DFT results

* A15 V3Pd, Li_V, sublattice concentration 1/24: DFT-PBEsol average DOS within approximately ±0.4 eV of the Fermi level 1.206 states/eV per atom